According to r²SCAN+rVV10, KGeBrF2 (P21/m) has an electron effective mass along a of 0.34 m_0 and an electron m* (∥ b) of 4.2 m_0. At the r²SCAN+rVV10 level, NaSbF4 (P21/c) shows an effective mass of electrons at an angle of 2° to the normal of the (100) plane of 3.6 m_0 and an effective electron mass m*_e (⊥ to that direction) of 0.99 m_0.